Simulation summary

| compound | space group | system | method | largest persistent d-electron local moment in the paramagnet [μB] | largest instantaneous d-shell moment m<sub>inst</sub> [μB] |
|---|---|---|---|---|---|
| Sr2NiCuAs2 | P-6m2 | neutral As vacancy (next to 3 Ni), 24-atom cell | PBEsol+DMFT | 0.193 | 0.925 |
| La2PdZnO6 | R-3 | - | PBEsol+DMFT | 0.000 | 1.104 |
| inverse Heusler Fe<sub>2</sub>CoGe | - | Ni substitutional on Co (Ni<sub>Co</sub>), 1 in 8 | PBEsol+DMFT | 2.487 | 2.704 |
| hexagonal TaMnB<sub>4</sub> | P6/mmm, #191 | neutral antisite B on the Mn sublattice (B<sub>Mn</sub>), 48-atom cell | PBEsol+DMFT | 2.025 | 2.628 |
| tetragonal Y<sub>2</sub>BiO<sub>2</sub> | I4/mmm, #139 | Ru substitutional on Y (Ru<sub>Y</sub>), 1 in 10 | PBEsol+DMFT | 1.873 | 2.091 |
| Mo2CoNi | I4/mmm | - | PBEsol+DMFT | 0.487 | 1.760 |
| MnPdGa2 | P4/mmm | - | PBEsol+DMFT | 2.341 | 2.833 |
| tetragonal FeRhNi<sub>2</sub> | P4/mmm, #123 | Cu substitutional on Fe (Cu<sub>Fe</sub>), 25% Cu | PBEsol+DMFT | 2.448 | 2.728 |